First-principles data

CsCrP2SeS6 (space group C2)
functional: r²SCAN+rVV10
density of states effective mass for electrons: 7.5 m_0
NC (300 K): 5.1e+20 cm^-3
energy distance to the next-lowest conduction band with the same spin orientation: 0.00 eV
mh*: 3.5 m_0
density-of-states mass md* for holes: 3.6 m_0
Nv at 300 K: 1.7e+20 cm^-3

Rb7Au3O2 (space group I4/mmm)
functional: r2SCAN
density of states effective mass for electrons: 1.8 m_0
NC (300 K): 5.9e+19 cm^-3
energy separation between the two lowest conduction bands: 0.34 eV
mh*: 1.6 m_0
density-of-states mass md* for holes: 6.2 m_0
Nv at 300 K: 3.8e+20 cm^-3

Na2BaS2 (space group P-3m1)
functional: r²SCAN+rVV10
density of states effective mass for electrons: 1.8 m_0
NC (300 K): 5.8e+19 cm^-3
energy separation between the two lowest conduction bands: 1.47 eV
mh*: 2.4 m_0
density-of-states mass md* for holes: 7.0 m_0
Nv at 300 K: 4.7e+20 cm^-3

C14H10BrNO2 (space group P-1)
functional: r²SCAN+rVV10
density of states effective mass for electrons: 2.3 m_0
NC (300 K): 8.9e+19 cm^-3
energy separation between the two lowest conduction bands: 0.06 eV
mh*: 4.7 m_0
density-of-states mass md* for holes: 3.5 m_0
Nv at 300 K: 1.7e+20 cm^-3